First-principles data

[HSE06] CoMoF6 (space group R-3): calculated bandgap energy = 2.07 eV
[r2SCAN] RhAs3 (space group Im-3): optical absorption per unit volume of a small spherical particle in water between 400 and 700 nm = 4.9 μm²/μm³, optical absorption per unit volume of a small spherical particle in water between 700 and 1350 nm = 0.92 μm²/μm³